When NaTlCo₂Cl₆ (C2/c) is calculated with r2SCAN+U+rVV10, the E_form is -1.21 eV atom⁻¹.
We ran r2SCAN+U on SrLa₂Mn₃O₉ (P3̄m1) and found that its E_form is -2.87 eV atom⁻¹.
When ScTiIr (Pnma) is calculated with r²SCAN, the E_form is -0.85 eV atom⁻¹.
We ran r²SCAN on Sc₆GaTe₂ (P6̄2m) and found that its E_form is -0.81 eV atom⁻¹.
We ran r²SCAN on Ac2N2Te (C2/c) and found that its E_form is -1.44 eV atom⁻¹.
When Zr(Se₂O₅)(SeO₄) (Cc) is calculated with r²SCAN, the E_form is -1.36 eV atom⁻¹.
We ran r²SCAN on Li2CdRuF8 (Cmmm) and found that its E_form is -2.50 eV atom⁻¹.
When Sc₃HfRh₂ (Pmc2₁) is calculated with r²SCAN, the E_form is -0.68 eV atom⁻¹.
We ran r2SCAN+rVV10 on CsMgSbTe3 (P21/m) and found that its E_form is -0.78 eV atom⁻¹.
We ran r²SCAN on BaAu₆Ge (R3̄m) and found that its E_form is -0.32 eV atom⁻¹.
We ran r²SCAN on ZrFe₁₀Si₂ (Immm) and found that its E_form is -0.21 eV atom⁻¹.
When Ac₂MnSbS₆ (P2₁/c) is calculated with r²SCAN, the E_form is -1.57 eV atom⁻¹.
When AgInGa11 (C2/m) is calculated with r²SCAN, the E_form is 0.15 eV atom⁻¹.
When C₁₄H₁₀N₂O₅ (P2₁) is calculated with r2SCAN+rVV10, the E_form is -0.23 eV atom⁻¹.
We ran r²SCAN on La₂Pt₃Zn (Fmmm) and found that its E_form is -1.05 eV atom⁻¹.
We ran r2SCAN+rVV10 on FrZnSbTe3 (Cmcm) and found that its E_form is -0.60 eV atom⁻¹.
We ran r2SCAN+rVV10 on C₂₀H₁₈ (P1̄) and found that its E_form is 0.05 eV atom⁻¹.
When DyYS₂Br₂ (Pmm2) is calculated with r2SCAN+rVV10, the E_form is -2.31 eV atom⁻¹.
We ran r²SCAN on CsSb(PO₄)₂ (R3̄) and found that its E_form is -2.19 eV atom⁻¹.
We ran r²SCAN on Sc₆IrAl₃ (P2₁/m) and found that its E_form is -0.53 eV atom⁻¹.
We ran r²SCAN on ZnOs₂O₆ (P4₂/mnm) and found that its E_form is -1.24 eV atom⁻¹.
We ran r²SCAN on Ag₂In (Cmcm) and found that its E_form is -0.05 eV atom⁻¹.
When Y2PoS2 (P-3m1) is calculated with r2SCAN+rVV10, the E_form is -2.06 eV atom⁻¹.
We ran r²SCAN on Pd₂GeSi (Pmn2₁) and found that its E_form is -0.46 eV atom⁻¹.
When Sr2BiInO6 (Pn-3) is calculated with r²SCAN, the E_form is -2.12 eV atom⁻¹.
When NiPtO₂ (R3̄m) is calculated with r2SCAN+U, the E_form is -0.91 eV atom⁻¹.
When Ca2RhZn (P21/m) is calculated with r²SCAN, the E_form is -0.42 eV atom⁻¹.
We ran r²SCAN on Sr₄Mg₆F₁₉ (I23) and found that its E_form is -3.84 eV atom⁻¹.
We ran r²SCAN on Ca₄Cu₃Si (Pmm2) and found that its E_form is -0.23 eV atom⁻¹.
When Ta₂MoSi₆ (C222) is calculated with r²SCAN, the E_form is -0.44 eV atom⁻¹.
When Fe₃CoPt₆ (P2₁/m) is calculated with r²SCAN, the E_form is -0.26 eV atom⁻¹.
When Sc₂Rh₄GaSn (R3̄m) is calculated with r²SCAN, the E_form is -0.96 eV atom⁻¹.